First-principles data

crystal & symmetry & functional & Vzz at the Al nucleus [×10²¹ V/m²] & ηQ(Al) & absolute value of the nuclear quadrupole coupling constant of aluminum [MHz] & highest zero-field quadrupole resonance frequency of the Al nuclei [MHz] \\
\hline
monoclinic Li2NiAlO4 (lithium nickel aluminum oxide) & P2/m, No. 10 & r²SCAN+U & 0.62 & 0.29 & 2.21 & 0.651 \\